Si vacancy with added 2 H near the interface of HfSiO$_4$ on Si(001), 3.1 Å into the Si from interface 1, the upper (001) face of Si against HfSiO4; HSE (remark: one site in one model; includes a wider rearrangement of the stack; the defect moves or rebonds away from this site; not checked against measurements); binding energy (positive if bound) relative to 2 separate atoms of interstitial H 7.9 Å into the Si (Fermi level at the VBM of Si): 2.24 eV; binding energy (positive if bound) relative to 2 separate atoms of interstitial H 7.9 Å into the Si (Fermi level at mid-gap of Si): 3.37 eV; binding energy (positive if bound) relative to 2 separate atoms of interstitial H 7.9 Å into the Si (Fermi level at the CBM of Si): 3.10 eV